DFT results

Pd2AuCu3 (P4/mmm) by MACE-MPA-0 (machine-learned potential) (remark: without LO-TO splitting) -> highest optical phonon frequency at Γ 196 cm^-1
full-Heusler Co2FeSi by PET-OMat-S (machine-learned potential) (remark: without LO-TO splitting) -> highest optical phonon frequency at Γ 297 cm^-1
BaPb2SnTe4 (P2/m) by SevenNet-l3i5 (machine-learned potential) (remark: without LO-TO splitting) -> highest optical phonon frequency at Γ 105 cm^-1
I8BrCl3 (P1) by r2SCAN+D3(BJ) (remark: without LO-TO splitting) -> highest optical phonon frequency at Γ 314 cm^-1
LiSr2NTe (P4/mmm) by SevenNet-l3i5 (machine-learned potential) (remark: without LO-TO splitting) -> highest optical phonon frequency at Γ 444 cm^-1
MnAu2Ga (Fm-3m), +1.2% uniaxial strain along [110] by DFT (r2SCAN) (remark: without LO-TO splitting) -> highest optical phonon frequency at Γ 167 cm^-1
La2CdO2 (I4/mmm) by hybrid DFT (HSE06) (remark: without LO-TO splitting) -> highest optical phonon frequency at Γ 391 cm^-1
AgTaF6 (P4_2/mcm) by DFT (r2SCAN) (remark: without LO-TO splitting) -> highest optical phonon frequency at Γ 691 cm^-1
LiZrIrPb (F-43m) by DFT (PBEsol) (remark: without LO-TO splitting) -> highest optical phonon frequency at Γ 361 cm^-1
Rb2InBiI6 (R-3), on the lattice of Cs2InBiI6 by DFT (PBEsol) (remark: without LO-TO splitting) -> highest optical phonon frequency at Γ 108 cm^-1
InAl3N3As (Pm), at 16 GPa by hybrid DFT (HSE06) (remark: without LO-TO splitting) -> highest optical phonon frequency at Γ 801 cm^-1
CuAl4GaO8 (R3m) by SevenNet-0 (machine-learned potential) (remark: without LO-TO splitting) -> highest optical phonon frequency at Γ 762 cm^-1
ordered In0.2Ga0.8N (R3m) by DFT (PBEsol) (remark: without LO-TO splitting) -> highest optical phonon frequency at Γ 717 cm^-1
Sc4TiC4 (I4/m) by DFT (PBEsol) (remark: without LO-TO splitting) -> highest optical phonon frequency at Γ 607 cm^-1
HfCo2B2 (I4/mmm) by MACE-MPA-0 (machine-learned potential) (remark: without LO-TO splitting) -> highest optical phonon frequency at Γ 509 cm^-1
Hf2SSeTe2 (P3m1) by r2SCAN+D3(BJ) (remark: without LO-TO splitting) -> highest optical phonon frequency at Γ 296 cm^-1